| Crystal | System | Method | Remark | Result |
|---|---|---|---|---|
| clean RuAl(110) surface after uptake of 12.0 S atoms/nm² | 1.00 nm² surface cell | r2SCAN+rVV10 | a rebuilt layer, which a real surface needn't reach; from a provisional projection; r2SCAN+rVV10's magnetism here may be an artefact | mean ICOHP of the intact Ru–Al back bonds before modification, for surface Ru bonded to 3 S of the added atoms -1.91 eV; back-bond strength as mean ICOHP after modification, intact Ru–Al bonds of surface Ru bonded to 3 added S -1.55 eV |
| cyclo[C(CCH2)CHCHCHCH]* on Ru/Si-terminated CsCl-type RuSi(110) | - | optB88-vdW//rev-vdW-DF2 | the same calculation in rev-vdW-DF2 missed its lab check on binding energies | harmonic-oscillator adsorption free energy at 10 Pa, 200 °C -0.78 eV; harmonic-oscillator adsorption free energy at 10 Pa, 300 °C -0.45 eV; harmonic-oscillator adsorption free energy at 10 Pa, 400 °C -0.13 eV |